First-principles data

| Compound | Symmetry | Case | Functional | Result |
|---|---|---|---|---|
| HfAlC2 | P4/mmm | -2.4% axial strain in the [001] direction | HISS | lowest zone-center optical phonon frequency (negative if imaginary) 199.8 1/cm |
| SrRhIrGe2 | I-4m2 | - | PET-OMat-S (machine-learned potential) | ΔH_f -0.71 eV/atom |